First-principles data

| Formula | Space group | System | Theory | Result |
|---|---|---|---|---|
| TiPdAl | P63/mmc | +2% biaxial strain in the (0001) plane | PBEsol | density of states N(E) averaged over approximately E_F ± 0.2 eV 0.656 states/eV per atom; ΔE vs. the undeformed cell 10.68 meV/atom; average in-plane stress (σ_xx + σ_yy)/2 (tensile > 0) 5.671 GPa |
| trigonal TiW2Mo2C5 | P3m1 | - | r2SCAN+SOC | calculated bandgap 0.0 eV |